DFT (PBEsol) gives As2AuK4Rb (R-3m, No. 166) a volume per atom of 31.8 A^3/atom.